{"compound": "NbO8Ti3", "space_group": "No. 25", "system": "+1.2% biaxial strain in the (010) plane", "method": "r2SCAN meta-GGA", "energy relative to the unstrained structure [meV/atom]": 2.689, "half-trace of the in-plane stress tensor (compression negative) [GPa]": 2.298}
{"compound": "BiSb3Se6", "space_group": "R3m", "system": "+1.5% shear strain between [1-100] and [0001]", "method": "PET-OMat-S+D3(BJ) (machine-learned potential)", "energy relative to the unstrained structure [meV/atom]": 0.421, "shear stress σs [GPa]": 0.357}
{"compound": "Ir2NiPtSi4", "space_group": "No. 6", "system": "-1.2% biaxial strain in the (100) plane", "method": "SevenNet-0 (machine-learned potential)", "energy relative to the unstrained structure [meV/atom]": 2.842, "half-trace of the in-plane stress tensor (compression negative) [GPa]": -2.734}
{"compound": "O6Se2Ti", "space_group": "No. 14", "system": "+3% biaxial strain in the (100) plane", "method": "DFT (PBE)", "energy relative to the unstrained structure [meV/atom]": 3.042, "half-trace of the in-plane stress tensor (compression negative) [GPa]": 0.866}
{"compound": "Co2IrTi", "space_group": "No. 123", "system": "+0.5% biaxial strain in the (110) plane", "method": "MACE-MPA-0 (machine-learned potential)", "energy relative to the unstrained structure [meV/atom]": 0.734, "half-trace of the in-plane stress tensor (compression negative) [GPa]": 1.824}
{"compound": "AsNb", "space_group": "No. 109", "system": "+1.2% biaxial strain in the (001) plane", "method": "CHGNet 0.3.0 (machine-learned potential)", "energy relative to the unstrained structure [meV/atom]": 2.150, "half-trace of the in-plane stress tensor (compression negative) [GPa]": 1.486}
{"compound": "collinsite (Ca2H4MgO10P2)", "system": "+2% biaxial strain in the (001) plane, other dimensions held", "method": "MACE-MPA-0 (machine-learned potential)", "energy relative to the unstrained structure [meV/atom]": 4.508, "half-trace of the in-plane stress tensor (compression negative) [GPa]": 3.298}
{"compound": "In2AlGaO6", "space_group": "Cm", "system": "+1.5% biaxial strain in the (001) plane", "method": "DFT (PBEsol)", "energy relative to the unstrained structure [meV/atom]": 4.487, "half-trace of the in-plane stress tensor (compression negative) [GPa]": 4.174}
{"compound": "rock-salt NTi", "system": "+3.6% biaxial strain in the (001) plane, other dimensions held", "method": "MEAM (force field)", "energy relative to the unstrained structure [meV/atom]": 51.55, "half-trace of the in-plane stress tensor (compression negative) [GPa]": 21.60}
{"compound": "O2Ti", "space_group": "No. 154", "system": "+1.6% biaxial strain in the (0001) plane", "method": "PBE+D2", "energy relative to the unstrained structure [meV/atom]": 1.909, "half-trace of the in-plane stress tensor (compression negative) [GPa]": 1.056}
{"compound": "Ga2In2P3Sb", "space_group": "No. 38", "system": "-1.6% uniaxial strain along [100]", "method": "DFT (PBE)", "energy relative to the unstrained structure [meV/atom]": 1.874, "uniaxial stress (tension positive) [GPa]": -1.452}
{"compound": "MnSnTa2O8", "space_group": "C2/m", "system": "+2.4% biaxial strain in the (100) plane", "method": "PET-OMat-S (machine-learned potential)", "energy relative to the unstrained structure [meV/atom]": 6.426, "half-trace of the in-plane stress tensor (compression negative) [GPa]": 2.758}